DFT results

Al2Ti3Zn in Cmmm, no. 65
functional: r²SCAN
magnetic moment: 0.00 μB/atom

Cs3NpSc2Te6 in C2/m, no. 12
functional: r2SCAN+rVV10
magnetic moment: 0.00 μB/atom

CsCl-type CeP
functional: r²SCAN
magnetic moment: 0.00 μB/atom

Cr3Mo2W in Cmmm, no. 65
functional: r²SCAN
magnetic moment: 0.09 μB/atom